Calculated properties

We ran r2SCAN+rVV10 on WCl<sub>5</sub> on an otherwise clean Al(111) surface (undissociated, 0.91 molecules/nm²) and found that its closest bonding distance of adsorbate W to surface Al is 2.60 Å, its closest bonding distance of adsorbate Cl to surface Al is 2.28 Å and its largest change in W–Cl bond distance upon adsorption is 0.285 Å.